PET-OMat-S (machine-learned potential) predicts that LaNiNb2O7Br in P4/mmm (remark: without LO-TO splitting) has a highest Γ-point phonon frequency of 965 1/cm.
HSE06 predicts that Li2C2N2SeS in Pm has an electron effective mass m* of 1.29 m_0.
r²SCAN predicts that Nb$_2$Al in I4/mmm, tetragonal (at the lattice parameters of Nb$_2$In) has a Θ$_D$ (elastic) of 349.7 K.
vdW-DF gives Cr in Im$\bar{3}$m, cubic ((001) biaxial strain, ε = +1%) a N(E) within ~0.2 eV of E$_F$ of 0.704 states/eV per atom and an average electron speed at the Fermi level of 5.337 10⁵ m/s.